First-principles data

When CdMgPd9Ta (space group I4/mmm, tetragonal) is calculated with optPBE-vdW (remark: doubtful: it includes the strain energy of another functional's geometry), the energy of mixing from Mg2TaPd9 and Cd2TaPd9 in the P4/mmm structure is 3.204 meV/atom.